Ni₃Si (space group Pm3̄m), H interstitial, most stable site, H next to 6 Ni
functional: r²SCAN
Bader charge of H: -0.21 e
Bader volume of H: 2.4 Å³

cleavage of hydrogen from surface-bound SiHBr₂, with SiBr₂ and H both staying adsorbed, on TaSi₂(101̄2) terminated by silicon
functional: rev-vdW-DF2
Si-H distance in the transition state (breaking bond): 2.13 Å
magnitude of the transition state's imaginary frequency (rigid slab): 395 cm-1
net Bader charge on the adsorbate in the transition state: -0.58 e
zero-point correction to the forward barrier: -0.08 eV

the Al adatom on Al-terminated D022 Al3Ti(110), ideal cut, lowest-energy termination
functional: RPBE
remark: not checked against measurements; uses lower magnetic states in which it wasn't relaxed
effective formation energy (against the bulk, stoichiometric crystal at 300 °C): 0.20 eV

Si(OEt)4 adsorbed on β-Si3N4(0001) with 6.0 F and 6.0 NH per nm², coverage 0.67 per nm², intact
functional: r2SCAN+rVV10
deformation energy of the surface: 0.04 eV
deformation energy of the adsorbate: 0.20 eV
interaction energy of the deformed adsorbate and surface: -1.09 eV
nonlocal dispersion term of the adsorption energy: -0.60 eV